Calculated properties

YMgAl (space group Imma, No. 74) by r2SCAN => mean atoms-in-molecules (AIM) basin volume for Y 19.7 Å3, mean atoms-in-molecules (AIM) basin volume for Mg 9.1 Å3, mean atoms-in-molecules (AIM) basin volume for Al 39.3 Å3
Rb2Y2SnS6 (space group C2/m, No. 12) by HSE06 => theoretical band-gap energy 2.40 eV
Mn4AlSnC2 (space group P-6m2, No. 187) by r2SCAN => mean atoms-in-molecules (AIM) charge on Mn 0.71 e, mean atoms-in-molecules (AIM) charge on Al 0.29 e, mean atoms-in-molecules (AIM) charge on Sn -0.33 e, mean atoms-in-molecules (AIM) charge on C -1.40 e
CaAgSn3 (space group Cm, No. 8) by r2SCAN => electronic density of states N(EF) with SO coupling 0.27 per eV per atom
SrGa2O4 (strontium gallate) (space group I-42d, No. 122) by r2SCAN => shortest Ga–O bond length 1.86 Å, shortest Sr–O bond length 2.42 Å
PuCu6Al6 (space group Immm, No. 71) by r2SCAN => Pu-site μ_spin magnitude (incl. SOC) 4.62 Bohr magnetons
Sr5PdP (space group P21/m, No. 11) by r2SCAN+rVV10 => G 10.2 GPa, E-modulus 25.5 GPa, Poisson's ratio (μ) 0.26, D_calc 3.43 g/cm³, inverse volume compressibility 16.5 GPa, universal anisotropy 1.1
K2AuAsI6 (space group R3, No. 146) by r2SCAN+rVV10 => enthalpy of formation -0.71 eV/atom